Formula; Symmetry; System; Theory; Remark; Result
fluorinated monoclinic HfO2(001), with 7.6 bridging F per nm²; -; C atom (bonded to 2 O and C) of intact adsorbed acetic acid, coverage 0.95 per nm²; r2SCAN ΔSCF on r2SCAN+rVV10 geometries; "not checked against measurements; one of several forms of this termination; the surface is metastable, as it has a lower form; less sure, as electrons probably drifted into a level that the hole pulls down"; "C 1s core-level shift with respect to C bound to 2 O and another C in gaseous AcOH 0.01 eV; final-state contribution to the C 1s core-level shift relative to C bonded to 2 O and C in gas-phase AcOH -1.61 eV"
the gas-phase dissociation Sb(NCO)3⁻ → Sb(NCO)2⁻ + NCO; -; -; ωB97M-V//ωB97X-D3(BJ); not checked against measurements; D(0 K) 3.15 eV
elementary step SiH3Cl* → SiH2Cl* + H* on the Co/Si-terminated CoSi(100) surface precovered by 1.3 iPr-amd nm⁻²; -; 1.56 nm² cell, iPr-amd: N,N'-diisopropylacetamidinate; harmonic transition-state theory on r2SCAN+rVV10//rev-vdW-DF2; "the same calculation in rev-vdW-DF2 missed its lab check on clean surfaces' barriers; it may split as it lands; the slab's lower magnetic state isn't used"; "log10 of the forward rate coefficient in s⁻¹ at 200 °C 10.4; log10 of the forward rate coefficient in s⁻¹ at 300 °C 10.9; log10 of the forward rate coefficient in s⁻¹ at 400 °C 11.3"
amorphous form of InGaZnO4; -; "In atom (neighbours O at 2.08, 2.10, 2.12, 2.18 and 2.23 Å; nearest metal Ga at 2.98 Å; 2.53 Å from the defect) at an O vacancy (charge +2; the missing O was bonded to 1 In, 1 Ga and 2 Zn; nearest metals Zn at 1.9 Å, Ga at 2.0 Å, Zn at 2.4 Å, In at 2.5 Å and Ga at 3.2 Å)"; LAK ΔSCF on r2SCAN geometries; "not checked against measurements; a learned potential made the glass; without the cell's charged background, about 0.2 eV higher per unit of positive charge"; ΔEB(In 3d) with respect to the pristine-film In average 0.13 eV
rock-salt MgO; -; vanadium-for-Mg substitution, charge 0, spin 3/2, about Oh symmetry, nucleus: O with 5 Mg at 2.08 to 2.11 Å and 1 V at 2.14 Å, 2.14 Å from the atom with the most spin, mean of 6 alike; DFT-HSE06; -; "¹⁷O principal hyperfine coupling constant (smallest in magnitude) 0.24 MHz; ¹⁷O principal hyperfine coupling constant (middle by magnitude) 0.24 MHz; ¹⁷O principal hyperfine coupling constant (largest in magnitude) 3.12 MHz; A_iso^core(¹⁷O) 0.73 MHz"
rock salt GaN with Zn on 25% of the cation sites and W on 8.33% of the cation sites; -; stress-free, one quasi-random Ga32Zn12W4N48 cell; r2SCAN+rVV10; -; "effective CN of N 5.6; average first-shell bond length of N 2.108 Å"
Sb/1T-ZrS2 monolayer (single adatom); -; -; transition-state theory on PBEsol; "the same calculation in r2SCAN+rVV10 missed its lab check on barriers; the prefactor is assumed, and may be tenfold off"; "single-path hopping rate in the most favourable direction at 25 °C 1e+06 s⁻¹; single-path hopping rate in the most favourable direction at 100 °C 3e+07 s⁻¹; single-path hopping rate in the most favourable direction at 250 °C 1.5e+09 s⁻¹; single-path hopping rate in the most favourable direction at 400 °C 1.4e+10 s⁻¹"
B1 PbS; -; Li interstitial, atoms exchanged with reservoirs of the pure elements; rev-vdW-DF2 with HSE06 band edges; "a lower state may be missing; not checked against measurements"; "formation energy with the Fermi level at midgap -0.72 eV; favoured charge state with the Fermi energy at the middle of the band gap 1 e"
VC; Fm-3m; under uniaxial tension along [100], all other stress components relaxed; RPBE; past the first instability in r2SCAN; "true stress at 5% elongation 21.0 GPa; true stress at 7.5% elongation 27.4 GPa; true stress at 10% elongation 31.6 GPa; true stress at 12.5% elongation 34.0 GPa; true stress at 15% elongation 35.1 GPa; true stress at 17.5% elongation 35.2 GPa"
orthorhombic-phase Hf0.5Zr0.5O2 layer contacted on both sides by tungsten (001); -; "W atom (bonded to 1 H at 1.79 Å, 1 O at 2.27 Å and 7 W at 2.64 to 3.28 Å; bonded to the added H; in the electrode's outer plane that the polarization points towards) at interstitial H (1.4 Å outside the electrode's outer plane that the polarization points towards) in a stack"; r2SCAN ΔSCF; "atoms' shifts narrowly missed their lab check; one small model of the interface"; "W 4f7/2 BE (vs. EF, calibrated to one measured line) 30.79 eV; shift in the tungsten 4f binding energy from its average in the interior of the electrode in the structure without the defect -0.17 eV"
P21/c HfO2 with 3.12% of the cations replaced by Ca and 6.25% by Ta; -; σ = 0, single SQS configuration, Hf29Ta2CaO64; DFT-r2SCAN; not checked against measurements; energy above the polar orthorhombic phase (Pca2_1) -58.2 meV per formula unit
zinc-blende BN; -; complex formed by a C-for-N substitution and a Be-for-B substitution, charge 0, atom: Be with 3 N at 1.59 Å and 1 C at 2.04 Å, part of the defect; HSE06 ΔSCF on r2SCAN geometries; "such values missed their lab check, which had only other elements; less sure, as charge may have moved towards the hole"; Be 1s binding energy minus that of beryllium substituting for boron in charge state -1 1.76 eV
SiH3Cl(a) → SiH2Cl(a) + H(a) on Si-terminated t-MoSi2(112) predosed to a coverage of 19.4 Mo atoms/nm²; -; 1.24 nm² surface supercell; r2SCAN+rVV10//rev-vdW-DF2; "the same calculation in rev-vdW-DF2 missed its lab check on clean surfaces' barriers; the path may rise further; only an estimate, as no saddle converged"; TS energy vs. gas-phase reactant -0.79 eV
an O vacancy with added 2 H near the interface of amorphous Hf0.5Zr0.5O2 on amorphous SiO2; -; 1.2 Å into the amorphous Hf0.5Zr0.5O2 from interface 1; DFT-HSE06; "one site in one model; a metastable level; the passivant doesn't stay bonded at the defect; its depth differs with its charge; this method missed its lab check"; E(+3/+2) − EV, with EV of amorphous Hf0.5Zr0.5O2 0.95 eV
α-Al2O3; -; complex formed by a La-for-Al substitution and a Ga-for-Al substitution, minimum-energy configuration at every charge state; DFT-HSE06; "its two charges lie on unlike sites or axes; not checked against measurements"; "transition level (0/-2) above Ev 7.34 eV; pressure coefficient of the (0/-2) charge transition level with respect to the valence band edge 35 meV/GPa; pressure derivative of the (0/-2) level depth below the conduction-band minimum 16 meV/GPa"
W(110) (clean surface); -; "surface W atom (bonded to 10 W, and to C and Al of the adsorbate; 0.1 Å above the adsorbate-free surface's top heavy atom) beside the adsorbed product of the step AlHMe2 → AlMe2* + H*, 0.88 nm⁻² coverage"; r2SCAN ΔSCF on r2SCAN+rVV10 geometries; "its lab check passed, but had no case like this; the product may have lower forms"; "W 4f7/2 binding energy (referenced to the Fermi level, calibrated to one measured line) 31.26 eV; EB(W 4f7/2) − EB(substrate W 4f7/2) -0.13 eV; W 4f7/2 CLS in the initial-state approximation, relative to the substrate peak 0.06 eV; screening component of the substrate-referenced tungsten 4f7/2 binding-energy shift -0.19 eV"